Calculated properties

oxygen vacancy (V_O) close to the interface between amorphous SiO2 and amorphous InGaZnO4 (model 2), mixed Ga/In/Zn coordination (1/2/1), 2.1 Å inside a-InGaZnO4 from interface 2 by DFT-HSE06 (remark: one site in one model; one charge is only metastable; the glass itself may hold the carrier; not converged with the cell's size; a lower structure may be missing; this method missed its lab check) => (+2/0) charge transition level above the VBM of amorphous InGaZnO4 3.41 eV, CTL (+2/0) depth below the a-InGaZnO4 CBM -0.79 eV, (+2/0) charge transition level above the VBM of amorphous SiO2 4.15 eV, CTL (+2/0) depth below the a-SiO2 CBM 3.32 eV
N_O with added F near the a-Al2O3/a-InGaZnO4 interface, 0.2 angstroms inside the InGaZnO4 (amorphous) from interface 1 by HISS (remark: one site in one model; one charge is only metastable; the glass itself may hold the carrier; includes a wider rearrangement of the stack; its depth differs with its charge; the same calculation in HSE06 missed its lab check) => (+4/+3) charge transition level above the VBM of amorphous InGaZnO4 3.56 eV